Relaxed structures from a DFT study of interstitial Na at the threading screw (c-type) dislocation in ZnO (P63mc)

They can include metastable forms and reference structures, such as a clean host or a free molecule. Learned potentials proposed many of the starting structures, and made any amorphous part.

The host after the guest has left (336 O and 336 Zn atoms), relaxed in r2SCAN:
672
Lattice="17.7143 -19.567 2.6031 20.9673 19.567 -2.603 0 0 10.4225" pbc="T T T"
O 27.642 12.129 -1.486
O 18.049 12.102 -1.395
O 16.472 14.857 -1.391
O 21.224 12.136 -1.261
O 24.436 12.141 -1.293
O 19.611 14.97 -1.154
Zn 14.749 10.242 -1.062
O 22.83 14.959 -1.097
Zn 16.387 7.481 -0.851
Zn 27.69 10.25 -0.908
Zn 26.057 7.469 -0.77
Zn 17.998 10.237 -0.786
Zn 16.378 12.977 -0.849
O 21.21 17.772 -0.833
Zn 19.6 7.442 -0.663
Zn 21.215 10.257 -0.672
Zn 24.448 10.261 -0.711
Zn 26.081 13.046 -0.699
Zn 17.979 4.654 -0.574
Zn 22.833 7.457 -0.636
Zn 19.595 13.066 -0.642
Zn 22.833 13.054 -0.59
Zn 21.215 4.66 -0.472
Zn 24.454 4.659 -0.529
Zn 17.957 15.867 -0.547
Zn 21.209 15.845 -0.398
Zn 19.61 1.881 -0.228
Zn 22.84 1.88 -0.216
O 32.601 1.904 -0.091
O 5.135 4.651 -0.107
Zn 24.436 -0.895 0.129
Zn 1.903 0.891 0.104
Zn 5.125 0.883 0.102
O 8.305 4.771 0.09
Zn 14.59 -0.89 0.189
Zn 27.663 -0.881 0.223
Zn 8.317 0.839 0.196
Zn 37.386 0.877 0.162
O 9.768 2.124 0.18
O 34.055 4.646 0.24
Zn 34.217 0.859 0.302
O 9.992 7.455 0.422
Zn 16.343 -3.664 0.523
Zn 26.05 -3.669 0.546
Zn 6.731 3.661 0.505
O 11.451 -4.647 0.622
O 11.646 4.644 0.609
O 11.595 10.255 0.566
O 30.984 -4.639 0.687
O 30.841 4.588 0.715
Zn 11.537 1.536 0.761
O 13.213 7.464 0.79
Zn 27.601 -6.583 0.942
Zn 13.126 -3.589 0.863
Zn 30.846 -1.738 0.932
Zn 9.828 3.92 0.932
Zn 8.281 6.576 0.86
O 29.245 7.427 0.919
O 14.808 10.274 0.918
Zn 29.136 -3.95 0.969
Zn 32.533 3.582 0.975
O 8.275 -4.616 1.095
O 13.442 1.992 1.087
O 14.83 4.695 1.143
O 16.422 7.47 1.127
O 27.631 10.235 1.07
O 16.397 13.112 1.123
Zn 11.563 -6.499 1.248
O 32.799 -2.031 1.167
O 9.954 -1.719 1.207
O 27.633 4.609 1.189
Zn 11.538 6.524 1.222
O 26.026 7.437 1.208
O 18.015 10.285 1.19
Zn 30.866 -6.515 1.325
O 29.348 1.693 1.259
Zn 30.921 6.466 1.338
O 19.606 7.443 1.316
O 22.817 7.45 1.344
O 21.212 10.278 1.307
O 24.423 10.273 1.268
O 19.606 13.116 1.337
O 26.033 13.086 1.283
Zn 9.948 -9.32 1.386
O 5.092 -4.613 1.409
O 17.987 4.611 1.406
Zn 13.137 9.338 1.387
O 22.816 13.092 1.388
O 17.978 15.944 1.433
Zn 9.969 -3.695 1.513
O 21.205 4.622 1.508
O 24.429 4.623 1.454
Zn 29.301 9.299 1.54
Zn 8.345 -6.513 1.619
O 6.707 -1.815 1.585
O 26.034 1.821 1.647
Zn 29.319 3.673 1.603
Zn 14.733 12.141 1.551
O 21.201 15.901 1.58
O 3.488 -1.808 1.746
O 35.684 -1.75 1.698
O 16.347 1.767 1.67
Zn 13.145 3.824 1.662
Zn 27.69 6.513 1.723
Zn 14.751 6.586 1.66
Zn 16.362 9.351 1.708
Zn 32.51 -3.863 1.761
O 19.581 1.807 1.753
O 22.817 1.816 1.766
Zn 26.055 9.312 1.809
Zn 17.964 12.149 1.84
Zn 27.659 12.075 1.753
Zn 16.302 14.968 1.826
Zn 17.967 6.52 1.909
Zn 19.588 9.328 1.896
Zn 22.822 9.332 1.934
Zn 24.44 12.127 1.94
Zn 6.752 -3.745 2.01
Zn 16.33 3.72 2.001
Zn 21.206 6.529 2.016
Zn 24.444 6.529 1.962
Zn 21.193 12.137 1.971
O 17.922 -0.996 2.088
O 21.198 -0.98 2.081
O 24.463 -0.98 2.119
O 1.878 0.98 2.087
O 5.139 0.979 2.09
O 37.29 0.994 2.141
Zn 26.08 3.752 2.073
Zn 19.547 14.947 2.08
Zn 22.812 14.918 2.134
Zn 3.495 -3.734 2.178
O 14.558 -1.054 2.223
O 27.697 -1.011 2.231
O 8.36 1.006 2.198
Zn 19.577 3.735 2.185
Zn 22.825 3.74 2.203
Zn 8.258 -0.931 2.283
Zn 11.058 -0.649 2.265
Zn 14.627 0.954 2.293
O 33.922 1.052 2.301
O 19.603 -14.907 2.441
O 19.575 -3.753 2.368
O 22.832 -3.749 2.388
Zn 5.116 -0.962 2.447
Zn 33.95 -0.978 2.38
Zn 30.326 0.578 2.417
Zn 27.563 0.917 2.356
Zn 21.174 17.699 2.399
O 16.35 -14.896 2.533
O 16.32 -3.758 2.502
O 26.085 -3.754 2.538
Zn 1.87 -0.952 2.497
Zn 37.291 -0.953 2.506
Zn 17.954 0.944 2.46
Zn 21.197 0.95 2.494
Zn 24.431 0.957 2.482
O 6.755 3.751 2.495
O 17.974 -12.123 2.634
O 21.217 -12.116 2.603
O 19.591 -9.322 2.64
O 17.964 -6.53 2.612
O 21.205 -6.525 2.556
O 24.427 -12.082 2.723
O 22.821 -9.306 2.673
O 24.454 -6.533 2.654
O 11.546 1.112 2.704
O 14.726 -12.115 2.826
O 16.353 -9.339 2.759
O 14.722 -6.578 2.819
Zn 19.565 -1.83 2.802
Zn 22.821 -1.827 2.823
O 30.869 -1.175 2.802
Zn 3.506 1.826 2.81
O 8.348 6.563 2.836
O 26.07 -9.34 2.861
O 27.672 -6.572 2.917
O 29.275 -3.882 2.918
O 13.075 -3.804 2.851
Zn 16.29 -1.811 2.854
Zn 6.723 1.821 2.918
Zn 35.658 1.806 2.924
O 9.951 3.844 2.884
Zn 17.992 -15.877 3.017
Zn 21.217 -15.89 2.997
O 13.099 -9.328 3.022
Zn 26.047 -1.825 2.952
O 32.434 3.719 2.968
O 9.987 9.313 3.02
O 11.473 -12.133 3.131
Zn 17.973 -4.623 3.123
Zn 21.2 -4.622 3.065
Zn 24.428 -4.625 3.148
Zn 5.106 4.631 3.115
Zn 14.781 -15.88 3.192
Zn 19.604 -13.08 3.187
Zn 22.814 -13.086 3.234
Zn 19.597 -7.44 3.23
O 11.487 -6.516 3.228
Zn 9.821 1.915 3.224
O 11.6 6.491 3.204
Zn 16.383 -13.075 3.297
Zn 17.998 -10.269 3.305
Zn 21.206 -10.26 3.267
Zn 22.808 -7.426 3.257
O 30.924 -6.498 3.305
Zn 14.773 -4.678 3.32
Zn 29.121 -1.963 3.288
O 30.846 6.482 3.321
Zn 24.399 -10.235 3.388
O 9.881 -9.324 3.365
Zn 16.393 -7.46 3.354
Zn 26.004 -7.463 3.446
Zn 13.191 -1.942 3.413
Zn 34.136 4.644 3.398
Zn 8.256 4.679 3.397
O 13.205 9.287 3.367
Zn 13.157 -13.074 3.542
Zn 14.772 -10.258 3.493
Zn 27.577 -4.685 3.463
O 9.762 -3.846 3.483
O 29.244 9.298 3.52
O 14.816 12.1 3.526
Zn 27.641 -10.241 3.644
Zn 13.164 -7.458 3.649
O 8.246 -6.556 3.599
Zn 32.514 1.865 3.586
O 13.14 3.58 3.63
O 29.128 3.775 3.573
O 14.787 6.454 3.634
Zn 9.925 7.446 3.64
O 32.472 -3.59 3.71
O 27.61 6.531 3.7
O 16.41 9.283 3.684
O 27.626 12.101 3.732
Zn 11.551 -10.278 3.798
Zn 29.246 -7.432 3.752
Zn 11.541 -4.629 3.82
O 26.018 9.318 3.787
Zn 11.539 10.256 3.801
O 18.019 12.116 3.814
O 16.419 14.942 3.791
Zn 30.802 -4.632 3.943
Zn 11.476 4.638 3.863
Zn 30.889 4.601 3.897
O 17.999 6.463 3.887
O 24.416 6.483 3.941
O 19.617 9.294 3.873
O 22.82 9.311 3.913
O 24.43 12.144 3.918
Zn 9.946 -7.465 4.014
O 6.673 -3.654 4
O 11.342 -1.388 3.975
O 16.37 3.642 3.979
O 21.212 6.484 3.993
Zn 13.121 7.438 4.038
O 21.214 12.136 3.951
O 30.711 1.238 4.147
O 26.013 3.656 4.056
Zn 29.31 7.432 4.136
O 19.591 14.968 4.063
O 22.826 14.96 4.115
O 3.456 -3.676 4.157
O 19.587 3.675 4.162
O 22.804 3.678 4.18
Zn 14.748 10.241 4.15
O 8.175 -0.799 4.263
O 14.611 0.834 4.292
O 27.529 0.808 4.33
Zn 14.686 4.608 4.336
Zn 27.685 10.222 4.309
Zn 16.353 13.058 4.321
Zn 8.267 -4.771 4.377
Zn 9.551 -2.152 4.354
O 5.053 -0.883 4.426
O 33.964 -0.807 4.355
O 17.932 0.886 4.437
Zn 12.772 1.723 4.351
Zn 27.627 4.729 4.443
Zn 16.346 7.433 4.356
Zn 26.044 7.47 4.443
Zn 17.973 10.244 4.412
O 21.199 17.768 4.38
Zn 32.118 -1.734 4.54
O 1.838 -0.892 4.475
O 37.265 -0.884 4.481
O 21.179 0.892 4.472
O 24.392 0.88 4.46
Zn 28.974 2.093 4.499
Zn 19.578 7.443 4.543
Zn 21.202 10.256 4.538
Zn 24.441 10.264 4.5
Zn 26.077 13.051 4.512
Zn 5.093 -4.656 4.635
Zn 17.933 4.639 4.639
Zn 22.82 7.457 4.576
Zn 19.579 13.061 4.564
Zn 22.825 13.055 4.62
Zn 21.189 4.66 4.737
Zn 24.431 4.659 4.684
Zn 17.929 15.862 4.67
O 16.349 -1.879 4.843
O 19.595 -1.876 4.783
O 22.855 -1.875 4.805
O 3.532 1.874 4.79
Zn 16.238 1.853 4.8
Zn 21.198 15.842 4.806
Zn 6.67 -1.877 4.908
O 26.138 -1.863 4.937
Zn 35.567 -1.841 4.893
O 6.825 1.859 4.902
Zn 26.005 1.876 4.946
O 35.703 1.9 4.905
O 17.968 -15.806 4.997
O 21.22 -15.817 4.977
O 21.223 -4.647 5.045
Zn 3.458 -1.881 4.984
Zn 19.546 1.876 4.974
Zn 22.792 1.881 5
O 17.966 -4.65 5.103
O 24.491 -4.645 5.132
O 5.159 4.643 5.097
O 14.719 -15.813 5.167
O 19.601 -13.034 5.165
O 22.838 -13.03 5.214
O 21.22 -10.234 5.246
O 19.598 -7.441 5.209
O 22.846 -7.429 5.236
O 29.402 -1.932 5.191
O 10.152 1.877 5.155
O 16.35 -13.035 5.275
O 17.987 -10.255 5.283
O 16.38 -7.487 5.331
O 14.788 -4.776 5.3
Zn 17.978 -0.892 5.31
Zn 21.22 -0.9 5.309
Zn 1.9 0.899 5.31
Zn 5.157 0.888 5.317
Zn 37.342 0.897 5.341
Zn 17.972 -17.731 5.43
O 24.452 -10.225 5.365
O 26.087 -7.454 5.422
O 27.739 -4.668 5.43
O 13.323 -2.129 5.388
Zn 24.475 -0.895 5.351
Zn 14.778 -0.849 5.406
Zn 8.498 0.88 5.401
O 8.412 4.648 5.366
O 34.122 4.764 5.377
O 13.106 -13.021 5.518
O 14.73 -10.239 5.471
Zn 27.808 -0.896 5.461
Zn 34.155 0.848 5.484
O 13.097 -7.463 5.633
Zn 19.601 -3.678 5.602
Zn 22.842 -3.682 5.617
O 32.608 2.063 5.603
O 10.004 7.444 5.62
Zn 19.602 -14.938 5.674
O 29.335 -7.466 5.732
Zn 16.364 -3.666 5.714
Zn 6.748 3.659 5.736
Zn 16.375 -14.944 5.78
Zn 21.21 -12.115 5.835
O 11.491 -10.269 5.78
Zn 17.995 -6.481 5.838
Zn 21.214 -6.476 5.79
O 11.442 -4.649 5.818
Zn 26.08 -3.663 5.778
O 11.633 4.64 5.835
O 11.595 10.245 5.781
Zn 17.998 -12.134 5.869
Zn 19.604 -9.298 5.873
Zn 22.813 -9.281 5.911
Zn 24.444 -6.472 5.891
O 30.964 -4.667 5.912
O 30.752 4.669 5.891
Zn 14.778 -12.123 6.043
Zn 24.401 -12.096 5.971
Zn 16.401 -9.337 5.993
O 9.874 -7.468 5.998
Zn 11.55 -1.547 5.967
O 13.199 7.438 6.014
Zn 26.039 -9.306 6.095
Zn 14.809 -6.581 6.07
Zn 27.664 -6.498 6.14
Zn 13.262 -3.925 6.14
Zn 29.3 -3.6 6.148
Zn 9.96 3.582 6.075
Zn 8.334 6.492 6.055
O 29.221 7.476 6.117
O 14.806 10.243 6.128
Zn 30.898 1.246 6.238
Zn 32.554 3.939 6.155
Zn 13.16 -9.333 6.251
O 9.643 -1.999 6.297
O 14.807 4.609 6.308
O 16.405 7.434 6.332
O 27.639 10.286 6.287
O 16.448 13.001 6.301
Zn 11.554 -12.145 6.371
Zn 11.55 -6.528 6.43
O 8.253 -4.698 6.352
O 13.131 1.71 6.42
O 29.025 1.918 6.437
O 27.598 4.681 6.418
O 26.01 7.475 6.42
O 18.026 10.233 6.39
O 32.436 -1.735 6.489
Zn 11.521 6.494 6.459
O 19.611 7.427 6.522
O 21.221 10.27 6.518
O 24.425 10.287 6.478
O 19.624 13.094 6.546
O 26.05 13.105 6.491
Zn 9.95 -9.34 6.593
Zn 30.857 -6.502 6.558
O 5.089 -4.607 6.615
O 17.986 4.612 6.622
Zn 30.892 6.53 6.553
O 22.82 7.448 6.555
Zn 13.135 9.315 6.596
O 22.832 13.092 6.598
Zn 13.114 3.688 6.726
O 21.212 4.617 6.718
O 24.43 4.62 6.664
Zn 14.749 12.11 6.742
O 18.021 15.922 6.664
Zn 32.436 -3.64 6.79
O 16.375 1.809 6.797
Zn 14.737 6.508 6.832
Zn 29.302 9.337 6.755
O 21.238 15.893 6.786
Zn 8.333 -6.589 6.867
Zn 9.94 -3.831 6.871
O 6.733 -1.772 6.881
O 35.647 -1.769 6.883
O 26.049 1.781 6.923
Zn 29.286 3.789 6.924
Zn 27.674 6.573 6.947
Zn 16.361 9.316 6.908
O 3.489 -1.805 6.966
O 19.589 1.809 6.956
O 22.825 1.807 6.981
Zn 26.065 9.349 7.022
Zn 18.011 12.079 7.05
Zn 17.966 6.521 7.117
Zn 19.606 9.307 7.107
Zn 22.834 9.33 7.143
Zn 24.463 12.139 7.149
Zn 16.442 14.792 7.055
Zn 6.749 -3.725 7.209
Zn 16.328 3.74 7.223
Zn 21.213 6.522 7.226
Zn 24.449 6.527 7.171
Zn 21.218 12.126 7.182
O 17.96 -0.986 7.299
O 21.229 -0.982 7.293
O 24.511 -0.997 7.336
O 1.915 0.977 7.291
O 5.176 0.989 7.3
O 37.365 0.99 7.323
Zn 26.082 3.73 7.27
Zn 19.603 14.921 7.287
Zn 22.85 14.916 7.344
O 17.987 -17.681 7.408
Zn 3.494 -3.733 7.393
O 14.735 -1.016 7.407
O 8.534 1.044 7.435
Zn 19.581 3.735 7.389
Zn 22.831 3.733 7.415
Zn 8.455 -0.963 7.503
O 27.881 -1.048 7.503
Zn 33.92 -0.951 7.484
Zn 12.025 0.637 7.474
Zn 14.824 0.922 7.493
Zn 27.724 0.923 7.549
O 34.191 1.012 7.472
O 19.597 -3.75 7.582
O 22.853 -3.757 7.597
Zn 21.249 17.687 7.605
O 19.609 -14.914 7.654
O 16.341 -3.757 7.705
Zn 1.862 -0.953 7.704
Zn 5.121 -0.95 7.67
Zn 37.261 -0.954 7.681
Zn 21.201 0.948 7.704
Zn 24.44 0.94 7.703
Zn 17.964 0.955 7.657
O 6.771 3.75 7.714
O 16.348 -14.906 7.759
O 17.983 -12.126 7.847
O 21.231 -12.125 7.815
O 17.977 -6.532 7.819
O 21.219 -6.532 7.768
O 26.111 -3.754 7.758
O 24.468 -12.124 7.946
O 19.601 -9.327 7.852
O 22.84 -9.321 7.888
O 24.466 -6.53 7.869
O 11.545 -1.127 7.91
O 14.751 -12.078 8.021
O 16.368 -9.328 7.97
O 14.744 -6.566 8.047
Zn 19.598 -1.827 8.017
Zn 22.858 -1.833 8.029
Zn 3.54 1.83 8.015
O 8.364 6.567 8.03
O 26.081 -9.336 8.071
O 27.705 -6.551 8.114
O 13.14 -3.853 8.092
O 29.38 -3.746 8.136
Zn 16.374 -1.826 8.128
Zn 26.149 -1.815 8.117
Zn 6.805 1.803 8.067
O 10.012 3.792 8.063
O 32.508 3.998 8.137
Zn 17.993 -15.882 8.231
Zn 21.23 -15.889 8.206
O 13.103 -9.315 8.231
O 30.891 1.39 8.224
Zn 35.814 1.825 8.178
Zn 32.79 2.104 8.238
O 9.983 9.312 8.232
Zn 17.996 -4.627 8.323
Zn 21.222 -4.626 8.275
Zn 5.123 4.621 8.336
Zn 14.754 -15.89 8.391
Zn 19.613 -13.084 8.398
Zn 22.829 -13.093 8.448
O 11.475 -12.11 8.355
Zn 19.609 -7.444 8.44
O 11.488 -6.496 8.413
Zn 24.456 -4.621 8.368
Zn 13.272 -1.922 8.432
O 11.597 6.503 8.44
Zn 16.384 -13.075 8.498
Zn 18.006 -10.272 8.519
Zn 21.217 -10.266 8.478
Zn 22.825 -7.436 8.467
O 30.924 -6.52 8.541
Zn 8.317 4.67 8.533
O 30.836 6.524 8.533
Zn 24.424 -10.261 8.591
O 9.882 -9.29 8.574
Zn 16.414 -7.459 8.579
Zn 26.036 -7.447 8.638
Zn 14.838 -4.681 8.606
Zn 27.68 -4.635 8.586
Zn 29.406 -1.837 8.592
Zn 9.898 1.931 8.627
O 13.204 9.303 8.576
Zn 14.784 -10.232 8.705
O 13.319 3.832 8.696
Zn 34.233 4.727 8.691
O 29.243 9.314 8.733
O 14.826 12.102 8.725
Zn 13.192 -12.998 8.769
O 8.299 -6.46 8.842
O 32.649 -3.858 8.776
O 9.947 -3.588 8.839
O 14.836 6.543 8.812
Zn 27.641 -10.259 8.853
Zn 13.166 -7.444 8.85
O 29.217 3.739 8.904
O 27.624 6.519 8.924
Zn 9.922 7.446 8.862
O 16.426 9.317 8.888
Zn 11.551 -10.248 9.012
Zn 29.242 -7.444 8.971
Zn 11.543 4.62 9.034
O 26.029 9.32 8.999
Zn 11.534 10.251 9.01
Zn 11.614 -4.642 9.072
Zn 30.877 -4.634 9.105
O 18.015 6.475 9.099
O 19.632 9.29 9.086
O 22.828 9.31 9.123
Zn 9.966 -7.439 9.248
O 6.715 -3.648 9.188
O 11.742 1.364 9.19
O 16.405 3.645 9.212
Zn 30.954 4.658 9.156
O 21.226 6.482 9.204
O 24.427 6.484 9.151
Zn 13.136 7.451 9.23
O 26.032 3.667 9.252
O 3.493 -3.677 9.372
O 31.153 -1.284 9.368
O 19.616 3.674 9.369
O 22.826 3.678 9.393
Zn 29.306 7.453 9.362
Zn 8.399 -4.611 9.544
O 8.476 -0.843 9.502
O 34.217 -0.774 9.517
O 14.905 0.788 9.473
Zn 6.734 -7.427 9.563
Zn 32.901 -2.193 9.639
Zn 10.317 -1.729 9.559
O 5.152 -0.893 9.648
O 18.022 0.876 9.636
O 27.721 0.854 9.568
Zn 29.381 1.91 9.568
Zn 13.528 2.138 9.565
Zn 27.664 4.696 9.639
Zn 14.811 4.76 9.591
O 1.902 -0.895 9.684
O 37.37 -0.872 9.667
Zn 31.608 0.431 9.735
O 21.226 0.89 9.682
O 24.454 0.887 9.681
Zn 5.146 -4.637 9.848
Zn 6.846 -1.858 10.009
O 19.562 -1.874 9.999
O 22.823 -1.878 10.011
O 3.517 1.878 9.997
O 16.266 -1.865 10.112
O 26.067 -1.88 10.103
Zn 35.742 -1.857 10.137
O 6.75 1.874 10.056
Zn 16.407 1.87 10.12
Zn 26.107 1.878 10.076
O 17.988 -15.806 10.211
O 21.234 -15.813 10.185
Zn 3.534 -1.878 10.184
O 35.758 1.901 10.16
O 24.454 -4.654 10.349
O 17.935 -4.641 10.306
O 21.2 -4.647 10.255
O 14.737 -15.797 10.379
O 19.602 -13.027 10.376
O 22.836 -13.041 10.425
O 19.58 -7.434 10.42
O 22.826 -7.435 10.445
O 12.937 -1.887 10.363
O 16.359 -13.016 10.479
O 17.974 -10.233 10.496
O 21.211 -10.235 10.456
Zn 17.934 -0.895 10.527
Zn 21.194 -0.902 10.519
Zn 18.022 -17.733 10.642
O 24.436 -10.244 10.567
O 26.042 -7.498 10.616
O 16.341 -7.434 10.554
O 27.615 -4.792 10.562
O 14.678 -4.652 10.575
O 29.106 -2.162 10.596
O 13.145 -12.962 10.745
O 14.734 -10.207 10.683
O 13.083 -7.445 10.83
Zn 19.579 -3.678 10.811
Zn 22.817 -3.681 10.829
Zn 19.62 -14.931 10.884
Zn 16.403 -14.923 10.973
Zn 21.215 -12.116 11.047
O 11.491 -10.244 10.99
O 29.321 -7.46 10.956
Zn 21.201 -6.476 10.999
Zn 18.006 -12.116 11.078
Zn 19.601 -9.292 11.084
Zn 22.809 -9.288 11.117
Zn 17.983 -6.468 11.056
Zn 24.426 -6.482 11.094
Zn 24.409 -12.115 11.168
Zn 16.395 -9.29 11.206
O 9.884 -7.446 11.224
Zn 14.817 -12.078 11.271
Zn 26.017 -9.339 11.305
Zn 14.755 -6.494 11.266
Zn 13.16 -9.307 11.464
Zn 11.559 -12.121 11.571
O 18 -17.677 12.623
